When Cr diffusing by the vacancy mechanism in TiSi (titanium monosilicide) (Pnma, No. 62) (Ti-site substitution plus Ti vacancy, b < c < a cell convention) is calculated with PBEsol on r2SCAN geometries (remark: the same calculation in r2SCAN missed its lab check), the Q at fixed vacancy concentration is 2.94 eV.
We ran DD-PBE0 on HSE06 geometries on a Ni dopant on a La site in A-lanthanum oxide (q = -2, S = 1/2, approximately C1 symmetry) and found that its total lanthanum spin population is -0.01 electrons, its total nickel spin population is 0.96 electrons and its total oxygen spin population is 0.05 electrons.
When the reaction Si-O + NH3 → Si-NH2 + H-O of one molecule with one Si-O bond in Y2Si2O7 in non-crystalline form (one reaction site chosen for a low transition state: 1.61 Å bond, attacked Si 4-fold coordinated by O, leaving O linked to 1 Si and 2 Y, making angles of 88° and 141° with the bond) is calculated with r2SCAN+rVV10 (remark: barely checked against measurements; a learned potential made the glass; other bonds change too; probably about 0.2 eV too low, to judge by coupled cluster on molecules; the search is unsure in glasses with a metal; the highest of 2 saddles; includes the molecule's move from another atom, where it may react more easily; the attacked bond doesn't fully break), the E_TS − E(lowest state of the molecule beside the bond) is 1.17 eV.
We ran HSE06 on a Zr–As defect pair (Zr_{Si}–As_{Si}) in α-quartz silica (q = 0, S = 1/2, approximately C1 symmetry) (remark: this charge is never the stable one) and found that its total arsenic spin population is 0.43 electrons, its total oxygen spin population is 0.55 electrons, its total silicon spin population is 0.02 electrons and its total zirconium spin population is 0.00 electrons.
We ran r²SCAN on an O atom (bonded to 1 In and 2 Ga; 2.85 Å from the defect) at an O vacancy holding one H (charge +1; as H on metal; the missing O was bonded to 2 In and 2 Ga; nearest metals Ga at 2.1 Å, In at 2.2 Å, Ga at 2.4 Å, In at 2.9 Å and In at 3.4 Å) in amorphous indium-gallium oxide (1:1 In:Ga) (remark: such values missed their lab check; a learned potential made the glass; the structure isn't a minimum in HSE06) and found that its nuclear quadrupole coupling constant C_Q of ¹⁷O is 5.87 MHz and its electric field gradient asymmetry parameter is 0.75.
We ran transition-state theory on HSE06//r2SCAN+rVV10 with r2SCAN+rVV10's prefactor on an isolated Cl adatom on the bare MgO(100) surface (remark: the same calculation in r2SCAN+rVV10 missed its lab check on barriers) and found that its site-to-site jump frequency per path along the easiest direction at 25 °C is 2300 s⁻¹, its site-to-site jump frequency per path along the easiest direction at 100 °C is 130000 s⁻¹, its site-to-site jump frequency per path along the easiest direction at 250 °C is 1.4e+07 s⁻¹ and its site-to-site jump frequency per path along the easiest direction at 400 °C is 1.8e+08 s⁻¹.
We ran LAK on r2SCAN geometries on a metal with a share of the trapped electrons at an O vacancy holding one H (charge -1; with two electrons trapped on metals) in a-InGaZnO4 (cooling rate 270 K/ps) (remark: such values missed their lab check; a learned potential made the glass; most sites may ionize in a larger cell; some sites include a lasting rearrangement of the glass; most sites are probably less stable than at charge +1) and found that its mean absolute ⁷¹Ga quadrupolar coupling constant C_Q over 7 sites where that atom is Ga is 18.3 MHz, its lower end of the range of unsigned ⁷¹Ga quadrupole couplings C_Q at 7 such gallium sites is 6.0 MHz, its ⁷¹Ga QCC magnitude (C_Q), max. of 7 sites where the metal is Ga is 24.5 MHz and its site-to-site variation (1σ) in the magnitude of the ⁷¹Ga nuclear quadrupole coupling constant C_Q among 7 gallium sites is 6.0 MHz.
When an Ag dopant on a Ge site in rutile germanium dioxide (total magnetic moment 2 μB for q = -1 and 1 μB for q = -2) is calculated with HSE06 (remark: such values missed their lab check), the structural relaxation energy of the q = -1 state from the atomic positions of the q = -2 state is 0.93 eV, the HR factor, q = -1, starting at the q = -2 geometry is 14, the 1D effective phonon energy ħΩ, charge -1, -1/-2 CCD is 60 meV, the structural relaxation energy of the q = -2 state from the atomic positions of the q = -1 state is 0.90 eV, the HR factor, q = -2, starting at the q = -1 geometry is 14 and the 1D effective phonon energy ħΩ, charge -2, -1/-2 CCD is 57 meV.
We ran r2SCAN+rVV10 on rev-vdW-DF2 geometries on an ordered monolayer of the thiol C4H10S (R-SH → RS* + ½ H2, R = butyl) on pristine ZrN(100) (remark: this kind of calculation missed its lab check) and found that its surface density that minimises the energy per adsorbed molecule (3.18, 3.82 and 4.77 compared) is 3.18 molecules/nm².
We ran HSE06 ΔSCF on r2SCAN+rVV10 geometries on an F atom (bonded to Si of the surface; F-surface Si 1.58 Å) of reacted SF6 (split into F2S (on N) and 4 × F (on Si)) on clean β-Si3N4(0001) slab (adsorbed at an areal density of 0.67/nm²) (remark: its lab check passed, but had no case like this; the surface is metastable, as it has a lower form; other products may be lower) and found that its F 1s core ionization energy (relative to the vacuum level of the surface with no adsorbate, calibrated using one experimental peak) is 691.14 eV.
We ran RPBE//r2SCAN+rVV10 on the reaction O(surface) + 2 HCl(g) → 2 Cl(surface) + H2O(g) on chlorine-modified α-MoO3(010) (3.1 O/nm² of the bare surface replaced, each by 2 Cl) (periodic surface cell, 1.29 nm² in area) (remark: not checked against measurements; a rebuilt layer, which a real surface needn't reach; the slab may be too thin) and found that its cumulative average reaction energy up to this coverage, starting from zero is 0.03 eV and its mean differential reaction energy over the coverage step from 1.5 per nm² to this coverage is -0.81 eV.
We ran optB88-vdW//rev-vdW-DF2 on the elementary step Al(CH3CH(CH2)CH3)2(EtCp)(ads) → Al(CH3CH(CH2)CH3)2(ads) + EtCp(ads) on Ni2Al3(10-11) (Al termination) (remark: the same calculation in rev-vdW-DF2 missed its lab check; an adsorbate's ring lies on the surface, and has nearly left its metal) and found that its barrier height from the adsorbed reactant to the transition state is 0.15 eV.